Computed values

When Sn impurity at the Σ5 (210)[001] symmetric tilt grain boundary in face-centered cubic Rh (one solute atom per 0.81 nm²) is calculated with DFT-r2SCAN (remark: this method missed its lab check), the segregation energy at the most stable site, relative to a substitutional site in bulk Rh (negative = favorable segregation) is -0.60 eV.
When the gas-phase reaction cyclo[C(CH3)(SiH3)CHCHCHCH] → cyclo[C(CH2)CHCHCHCH] + SiH4 is calculated with r2SCAN+rVV10//PBE0-D3(BJ) (remark: not checked against measurements), the ΔHr(T = 298 K) is 116.2 kJ mol⁻¹.